First-principles data

Zn3S2Te [P3m1], I substituting for Te, 1 in 4 by HSE06 => calculated largest E_g near the Fermi energy 1.541 eV, calculated gap between the highest occupied and lowest unoccupied levels 0.000 eV